Within LAK on r2SCAN geometries, an O atom (bonded to 1 In, 1 Ga and 1 Zn; 3.03 Å from the defect) at interstitial H (charge -1; as H on metal; nearest metals Zn at 1.8 Å, In at 1.9 Å, In at 2.8 Å, Ga at 2.8 Å and In at 3.1 Å) in amorphous InGaZnO$_4$ with a low mass density of 5.24 g cm⁻³ (remark: such values missed their lab check; a learned potential made the glass; usually not the lowest form at this charge) is found to have a quadrupole coupling C_Q of ¹⁷O of 4.03 MHz.